Simulation summary

## Ba3Si2As4(001) slab (space group C2/c, monoclinic), t_film = 12.9 Å
DFT (LDA) results
ionization potential (IP): 3.68 eV